## F at a subsurface interstitial site of Mo(111), the most weakly bound atom of an adsorbed layer of 5.8 F atoms/nm² (3 per cell), with the others left on the surface, most stable site 2.15 to 4.3 Å deep
r2SCAN+rVV10 on rescaled rev-vdW-DF2 geometries results
remark: the same calculation in rev-vdW-DF2 missed its lab check on pure metals; reference state: metastable, as a structure with another adatom moved lies lower
energy relative to the adsorbed state F*: 5.52 eV

## interstitial F in the subsurface of Al-terminated RuAl(100), the most weakly bound atom of an adsorbed layer of 5.6 F atoms/nm² (4 per cell), with the others left on the surface, most stable site 2.15 to 4.3 Å deep
rev-vdW-DF2 results
remark: this method missed its lab check on pure metals; reference state: has an imaginary mode, so a lower structure may lie near
energy relative to the adsorbed state F*: 4.96 eV